With Boltzmann equation in PET-MAD (on a structure that the potential relaxed and DFT didn't), we obtain for AcBr3 (P63/m) (temperature: 300) a phonon mean free path at which the normalized cumulative κ_L reaches 0.5 (BTE with an MLFF, T = 300 K) of 15.4 nm.